Computed values

| formula | system | method | remark | EB(C 1s) (EF = 0, calibrated to one experimental line) [eV] |
|---|---|---|---|---|
| bare Ta(110) | C atom (in C2H5Zn; bonded to 2 H, C and Zn) of reacted ZnEt2 (split into C2H5Zn (on Ta) and C2H5 (on Ta)), coverage 0.81 per nm² | PBEsol ΔSCF on r2SCAN+rVV10 geometries | its lab check passed, but had no case like this; other products may be lower; a charge-transfer final state, so the main line may lie higher | 283.28 |